At the PET-OMat-S (machine-learned potential) level, Li2HgSe2 in I4/mmm shows a cell volume per atom of 24.2 A^3/atom.
According to r2SCAN, B8 MgTe (+1.5% biaxial strain in the (0001) plane) has a lowest q = 0 optical phonon frequency ν_opt (minus sign if imaginary) of 91.19 1/cm, an average electronic part of the relative permittivity of 7.604, a polarization-averaged long-wavelength refractive index of 2.757 and an optical birefringence (extraordinary minus ordinary) of -0.004.
At the PET-OMAD-S+D3(BJ) (machine-learned potential) level, HfSn2S3Se3 in No. 156 shows a heat of formation of -0.81 eV/atom.
According to revTPSS, hafnium oxide (Hf2O) in No. 164 has a DOS within ~0.2 eV of E_F of 0.240 states/eV per atom and an average band velocity magnitude at E_F of 6.574 10⁵ m/s.
According to r2SCAN, the Nb-Ni-Co compound NbNiCo4 in No. 216 has a lowest q = 0 optical phonon frequency ν_opt (minus sign if imaginary) of 98.13 1/cm.
According to LDA, MgHg3S2Te2 in No. 160 has a heat of formation of -0.32 eV/atom.
At the PBEsol level, indium tantalum oxide (InTaO4) in No. 109 shows a lowest q = 0 optical phonon frequency ν_opt (minus sign if imaginary) of 72.34 1/cm, a Tr(κ_L)/3 at 300 K of 8.881 W/mK, a κ_L (⊥ c, 300 K) of 8.272 W/mK, a phonon thermal conductivity along the c-axis at 300 K of 10.10 W/mK and an orientation-averaged phonon thermal conductivity at 300 K for isotopically pure material of 8.884 W/mK.
According to r²SCAN+SOC, Zn2Sn2AsBiSb2 in C2 (remark: doubtful: it includes the strain energy of another functional's geometry) has a heat of formation of -0.09 eV/atom.
According to HSE06, cesium rubidium zinc selenide (CsRbZnSe) in No. 216 (on the lattice of CsRbZnTe) has a calculated band gap of 2.34 eV.
According to PBEsol, the Y-Pd-Al compound YPd2Al3 in No. 191 has a heat of formation of -0.87 eV/atom.
At the MS-B86bl level, the Cu-Ir-Ag compound Cu2IrAg in No. 123 shows a DOS within ~0.2 eV of E_F of 0.566 states/eV per atom.
According to rVV10, PbClBr in No. 156 has a cell volume per atom of 33.1 A^3/atom.